First-principles data

Task: estimate the r2SCAN meta-GGA result for Ca₂MnIr₃Ga₄ (space group P4̄m2).
Answer: plasma energy ħω_p 3.03 eV, rms band velocity at the Fermi level 3.75 ×10⁵ m/s, resistivity–mean free path product (ρλ) 21.3 ×10⁻¹⁶ Ω m², min. plasma freq. 2.00 eV, highest plasma frequency ωp in any direction 3.43 eV and ρλ along the most favorable axis 17.0 ×10⁻¹⁶ Ω m²

Task: estimate the r2SCAN shifted to the HSE06 gap result for LiAg₂Cl₄ (space group Imma).
Answer: computed energy difference ΔE (absorption onset minus band gap) 0.14 eV, direct optical absorption onset E_onset at 10 μm⁻¹ 1.04 eV, α at 589 nm (direct transitions only) 21 per μm and theoretical maximum power conversion efficiency of a 0.5 μm thick solar cell from direct absorption 25.2 %

Q: What does r2SCAN meta-GGA give for BaLa₂CuS₅ (space group I4/mcm)?
A: The d(log moment)/d(log volume) is 1.66 and the K is 62.6 GPa.

Task: estimate the r2SCAN meta-GGA result for Sc₂CuAl (space group P4/mmm).
Answer: modulus of rigidity 50.0 GPa, modulus of elasticity 126 GPa, Poisson's ratio ν 0.26, crystallographic density Dx 4.11 g cm⁻³, K 87.7 GPa and universal anisotropic index 1.2